Calculated properties

* rutile germanium dioxide, v_Ge-Si_Ge, charge -3, spin 1/2, about C1 symmetry, nucleus: Ge with 6 O at 1.85 to 1.96 Å, 3.66 Å from the atom with the most spin: PBEsol on HSE06 geometries quadrupole coupling eQVzz/h of ⁷³Ge -22.4 MHz, net spin on the atom (in its Voronoi cell) -0.001 electrons